First-principles data

The etch step (*Ge)3GeBr + H2O(g) → (*Ge)3Ge(OH) + HBr(g) (H2O replacing Br) on Ge(111) capped by a monolayer of Br, one on each topmost Ge (surface area of 1.25 nm² per cell) was studied in r2SCAN+rVV10, where its bond distance of the new Ge–O bond in the final state equals 1.78 angstrom.